formula	system	method	remark	quadrupolar coupling C_Q(²H) [MHz]	EFG asymmetry parameter η
amorphous indium gallium zinc oxide with an atomic ratio of In:Ga:Zn = 1:3:2	H atom (neighbours Ga at 1.60 Å (which has 3 O), In at 2.00 Å (4 O); nearest O at 2.51 and 2.65 Å) at an O vacancy holding one H (charge -1; as H on metal; the missing O was bonded to 2 In, 1 Ga and 1 Zn; nearest metals Ga at 2.1 Å, In at 2.2 Å, Zn at 2.2 Å, In at 2.4 Å and Zn at 3.2 Å)	HSE06 on r²SCAN geometries	such values missed their lab check, which had only other elements; a learned potential made the glass; it may ionize in a larger cell; metals trap two of the electrons, and in HSE06 such forms are almost never as stable as charge +1	0.086	0.14
amorphous In-Ga-Zn oxide (In:Ga:Zn = 2:1:2)	H atom (neighbours In at 1.77 Å (which has 4 O), Zn at 1.97 Å (4 O), In at 2.36 Å (4 O); nearest O at 2.45 and 2.62 Å) at an O vacancy with one H 2.2 Å away (charge -1; as H on metal; the missing O was bonded to 3 In and 1 Ga; the metals nearest to the vacant site are Ga at 1.6 Å, In at 2.2 Å, In at 2.5 Å, In at 2.5 Å and Ga at 3.4 Å)	LAK on r²SCAN geometries	such values missed their lab check, which had only other elements; a learned potential made the glass; it may ionize in a larger cell; metals trap two of the electrons, and in HSE06 such forms are almost never as stable as charge +1	0.055	0.38
amorphous Ga-Zn-O with Ga:Zn = 1:1	H atom (neighbours Zn at 1.71 Å (which has 3 O), Zn at 1.77 Å (3 O); nearest O at 2.50 and 2.92 Å) at an O vacancy holding two H (charge 0; as two H on metals; the missing O was bonded to 1 Ga and 2 Zn; nearest metals Ga at 1.8 Å, Zn at 2.0 Å, Zn at 2.1 Å, Zn at 2.8 Å and Zn at 3.7 Å)	LAK on r²SCAN geometries	such values missed their lab check, which had only other elements; a learned potential made the glass	-0.038	0.82
amorphous In-Zn-O with In:Zn = 2:1	H atom (neighbours In at 1.87 Å (which has 5 O), In at 2.31 Å (4 O); nearest O at 2.59 and 2.67 Å) at an O vacancy holding two H (charge 0; as two H on metals; the missing O was bonded to 3 In and 1 Zn; nearest metals In at 2.0 Å, In at 2.1 Å, In at 2.4 Å, Zn at 2.7 Å and In at 3.3 Å)	HSE06 on r²SCAN geometries	such values missed their lab check, which had only other elements; a learned potential made the glass	0.035	0.24
amorphous indium gallium zinc oxide with an atomic ratio of In:Ga:Zn = 1:1:4	H atom (neighbours Zn at 1.64 Å (which has 4 O), Zn at 1.71 Å (3 O); nearest O at 2.58 and 2.64 Å) at interstitial H (charge -1; as H on metal; nearest metals Zn at 1.6 Å, Zn at 1.7 Å, In at 2.9 Å, In at 2.9 Å and Zn at 3.0 Å)	HSE06 on r²SCAN geometries	such values missed their lab check, which had only other elements; a learned potential made the glass; usually not the lowest form at this charge	0.063	0.48
amorphous In-Ga oxide (In:Ga = 2:1)	H atom (of a hydroxyl; nearest O at 0.994 and 1.70 Å; its O has In at 2.24 Å (which has 3 O), In at 2.29 Å (5 O), In at 2.33 Å (7 O)) at interstitial H (charge -1; as a hydroxyl; nearest metals In at 2.6 Å, In at 2.6 Å, In at 2.6 Å, Ga at 2.8 Å and In at 2.9 Å)	LAK on r²SCAN geometries	such values missed their lab check, which had only other elements; a learned potential made the glass; it may ionize in a larger cell; metals trap two of the electrons, and in HSE06 such forms are almost never as stable as charge +1	0.206	0.05
amorphous In-Ga-Zn oxide (In:Ga:Zn = 5:1:3)	H atom (of a hydroxyl; nearest O at 0.978 and 1.81 Å; its O has Zn at 2.04 Å (which has 4 O), Zn at 2.04 Å (4 O), In at 2.26 Å (6 O)) at interstitial H (charge -1; as a hydroxyl; nearest metals Zn at 2.6 Å, In at 2.6 Å, Ga at 2.6 Å, Zn at 2.6 Å and Ga at 2.7 Å)	r2SCAN	such values missed their lab check, which had only other elements; a learned potential made the glass; it may ionize in a larger cell; metals trap two of the electrons, and in HSE06 such forms are almost never as stable as charge +1; includes a lasting rearrangement of the glass	0.248	0.03
amorphous indium gallium zinc oxide with an atomic ratio of In:Ga:Zn = 4:1:1	H atom (neighbours In at 1.87 Å (which has 5 O), In at 2.04 Å (4 O); nearest O at 2.60 and 2.70 Å; H at 2.28 Å) at an O vacancy holding two H (charge 0; as two H on metals; the missing O was bonded to 4 In; nearest metals In at 2.1 Å, In at 2.2 Å, In at 2.3 Å, In at 2.4 Å and Ga at 3.2 Å)	LAK on r²SCAN geometries	such values missed their lab check, which had only other elements; a learned potential made the glass	0.059	0.07